DFT results

With r2SCAN+rVV10, we obtain for monolayer Bi2Te3 on VTe2 a shift of the vacuum level caused by the 2D overlayer of -0.027 eV.
With r2SCAN+rVV10, we obtain for the Ag (110)/1L-PdSe2 contact (remark: the sheet didn't stay whole) a shift of the vacuum level caused by the 2D overlayer of 0.544 eV.
Calculations on the VS2/1L-Bi2Se3 contact with r2SCAN+rVV10 yield a shift of the vacuum level caused by the 2D overlayer of -0.187 eV.
Calculations on the Mg (10-10)/1L-arsenene contact with r2SCAN+rVV10 yield a shift of the vacuum level caused by the 2D overlayer of 0.410 eV.
With r2SCAN+rVV10, we obtain for the IrTe2/1L-SnS contact a shift of the vacuum level caused by the 2D overlayer of -0.499 eV.
With r2SCAN+rVV10, we obtain for the AuAl2 (111)/1L-phosphorene contact (remark: the sheet didn't stay whole) a shift of the vacuum level caused by the 2D overlayer of 0.199 eV.
Calculations on the Mg (10-10)/1L-MoTe2 contact with r2SCAN+rVV10 yield a shift of the vacuum level caused by the 2D overlayer of 0.412 eV.